substrate-free HfO$_{2}$ film with a thickness of 8 cation layers, cut parallel to the (111) plane of the polar Pca21 crystal, c as polar axis, F⁻ bound to the positive polar surface and F on O sites of the negative one, areal density 1 per 45 Å² each
functional: r2SCAN+rVV10
remark: not checked against measurements
surface energy (mean of both faces, relative to the crystal and free HF and H2O at 0 K): 1.1 J/m²
energy relative to the bulk monoclinic (P21/c) phase and free HF and H2O at 0 K: 241.2 meV per cation
energy of the crystal that it was cut from relative to the bulk monoclinic (P21/c) phase: 44.8 meV per cation
energy change from the bare film (per pair of charges put on the faces, taking up HF and giving off H2O, negative if favorable): -4.264 eV
vacuum level at the polarization's positive face minus that at its negative face: 0.85 eV
change in ionisation energy from the bare film (from the bulk band edge, mean of both faces): 0.20 eV

a free-standing (-111) film of 5 cation layers cut from monoclinic (P21/c) ZrO2, with 1 × (O replaced by 2 F) on each face per 44 Å² cell
functional: LDA on r2SCAN+rVV10 geometries
remark: not checked against measurements
surface energy (mean of both faces, relative to the crystal and free HF and H2O at 0 K): 0.4 J/m²
energy relative to the bulk monoclinic (P21/c) phase and free HF and H2O at 0 K: 108.2 meV per cation
energy change from the bare film (per O replaced by 2 F, taking up HF and giving off H2O, negative if favorable): -2.501 eV
magnitude of the difference between its faces' vacuum levels: 0.00 eV

a free-standing (010) film of 6 cation layers cut from monoclinic (P21/c) Hf0.5Zr0.5O2, Hf and Zr in alternate planes, with 2 × (O replaced by 2 F) on each face per 27 Å² cell
functional: r2SCAN+rVV10
remark: not checked against measurements
surface energy (mean of both faces, relative to the crystal and free HF and H2O at 0 K): -1.1 J/m²
energy relative to the bulk monoclinic (P21/c) phase and free HF and H2O at 0 K: -295.3 meV per cation
energy change from the bare film (per O replaced by 2 F, taking up HF and giving off H2O, negative if favorable): -2.285 eV
magnitude of the difference between its faces' vacuum levels: 0.01 eV
change in ionisation energy from the bare film (from the bulk band edge, mean of both faces): 0.90 eV